First-principles data

1. monoclinic Hg2V2O7 in C2/m: M08-SO computed smallest valence-to-conduction band gap at the same k-point 6.544 eV
2. trigonal ZrPtS3Te in P3m1, ε_biax = +1% in the (0001) plane: HSEsol+SOC computed smallest valence-to-conduction band gap at the same k-point 0.977 eV